Calculated properties

| compound | space group | system | functional | remark | principal ¹⁷O hyperfine value (smallest in size) [MHz] | principal ¹⁷O hyperfine value (middle in size) [MHz] | principal ¹⁷O hyperfine value (largest in size) [MHz] | core-polarization part of the isotropic ¹⁷O hyperfine coupling [MHz] |
|---|---|---|---|---|---|---|---|---|
| monoclinic HfO2 | P21/c | interstitial Au, charge +2, spin 1/2, about Ci symmetry, nucleus: O with 3 Hf at 2.02 to 2.12 Å, 4.69 Å from the atom with the most spin, mean of 2 alike | hybrid DFT (HSE06) | this charge is never the stable one | -0.70 | -0.80 | -3.39 | 0.66 |
| alpha-quartz SiO2 | P3_221 | C-Ge pair (C_O–Ge_Si), charge -1, spin 1/2, about C1 symmetry, nucleus: O with 2 Si at 1.59 to 1.63 Å, 2.76 Å from the atom with the most spin | hybrid DFT (HSE06) | - | -5.08 | -5.50 | -9.27 | 0.63 |
| α-Al2O3 | R-3c | C on Al's site, charge 0, spin 1/2, about C3 symmetry, nucleus: O with 1 C at 1.40 Å and 3 Al at 1.95 to 2.19 Å, 1.4 Å from the atom with the most spin, mean of 3 alike | hybrid DFT (HSE06) | - | -21.1 | -23.9 | -57.9 | 6.19 |